{"compound": "Ag5InF8", "space_group": "I-4", "method": "r2SCAN shifted to the HSE06 gap", "refractive index at 589 nm (across c)": 1.91, "refractive index at 589 nm (along c)": 1.89}
{"compound": "CuRe2(NH3)4O8", "space_group": "P-1", "method": "r2SCAN+rVV10 shifted to the HSE06 gap", "refractive index at 589 nm (at 27° from b)": 1.80, "refractive index at 589 nm (at 19° from a)": 1.82, "refractive index at 589 nm (at 27° from c)": 1.83}